According to r²SCAN+rVV10, BeGaAsTe(11$\bar{2}$0) (P3m1) has an ionization energy of 5.26 eV.
At the r²SCAN+rVV10 level, Pd$_2$Se$_2$S(001) (Pmmn) shows an ionization energy of 4.94 eV.
According to r2SCAN, a (001) slab of strontium titanium nitride (SrTiN$_2$) (P4/nmm) has an ionization energy of 2.64 eV.
According to r²SCAN+rVV10, GaVO$_2$(OH)$_2$(100) (C2/m) has an ionization energy of 3.47 eV.